First-principles data

At the AM05 level, SrCd2Br5Cl [Cm] shows an electron band mass of 0.39 mₑ.
According to r²SCAN+D3(BJ)-ATM, monoclinic SnBa<sub>4</sub>SiO<sub>8</sub> [Pm] has an electron band mass of 0.58 mₑ.
At the SCAN+rVV10 level, monoclinic Mg<sub>2</sub>Sb<sub>2</sub>O<sub>7</sub> [C2/m] shows an electron band mass of 0.36 mₑ.
According to GGA-PBEsol, monoclinic cesium potassium sodium hydride (CsK<sub>3</sub>NaH<sub>5</sub>) [Cm] has an electron band mass of 0.60 mₑ.
At the r²SCAN+D3(BJ) level, In2Ga2TeS5 [Cm] shows an electron band mass of 0.23 mₑ.
At the r²SCAN level, AuScO2 [R-3m] shows an electron band mass of 0.63 mₑ.
According to LDA, orthorhombic magnesium scandium gallium sulfide (MgScGaS<sub>4</sub>) [Imma] (remark: doubtful: the gap is so narrow that the bands may be inverted) has an electron band mass of 0.16 mₑ.
According to r²SCAN, rhombohedral palladium nickel chloride (PdNiCl<sub>6</sub>) [R-3] (remark: not the ground state) has an electron band mass of 2.04 mₑ.
At the r²SCAN level, Sc5GaN6 [Pmmm] (remark: doubtful) shows an electron band mass of 0.28 mₑ.
According to r²SCAN, orthorhombic Cu<sub>2</sub>Na<sub>4</sub>PSb [Amm2] has an electron band mass of 0.27 mₑ.
At the BEEF-vdW level, CaS3 [Aea2] shows an electron band mass of 0.75 mₑ.
At the MN15-L level, cubic LiKSeO<sub>4</sub> [F-43m] shows an electron band mass of 0.92 mₑ.
According to HISS, orthorhombic intermetallic NbV<sub>2</sub>Mn<sub>3</sub>Al<sub>6</sub> [Imm2] has an electron band mass of 0.73 mₑ.
According to PBEsol+D3, rhombohedral calcium bismuth sulfide (CaBi<sub>2</sub>S<sub>4</sub>) [R-3m] has an electron band mass of 0.23 mₑ.
According to GGA-PBEsol, rhombohedral silver yttrium telluride (AgYTe<sub>2</sub>) [R3m] (remark: doubtful) has an electron band mass of 0.87 mₑ.
According to LDA, orthorhombic rubidium copper zinc selenide (RbCuZnSe<sub>2</sub>) [Cmme] has an electron band mass of 0.23 mₑ.